Calculated properties

Ga2BiSb [I-42d] by r2SCAN+rVV10 => partial DOS of Ga 4s states at E_F per eV and Ga atom 0.00, partial DOS of Ga 4p states at E_F per eV and Ga atom 0.001, partial DOS of Bi 6s states at E_F per eV and Bi atom 0.00, partial DOS of Bi 6p states at E_F per eV and Bi atom 0.005, partial DOS of Sb 5s states at E_F per eV and Sb atom 0.00, partial DOS of Sb 5p states at E_F per eV and Sb atom 0.005